- hcp Ni (P63/mmc), (11-20) surface, 7.3 Å film: WC mean density of states in a window of roughly ±0.2 eV centred on EF 1.640 states/eV per atom, electron spin polarization in an energy window around EF -80.26 %, highest spin moment of any atom 0.795 Bohr magnetons
- Ca₃Pt₂Au (Cmmm, #65), (100) surface plane, 9.8 Å film: AM05 mean density of states in a window of roughly ±0.2 eV centred on EF 0.304 states/eV per atom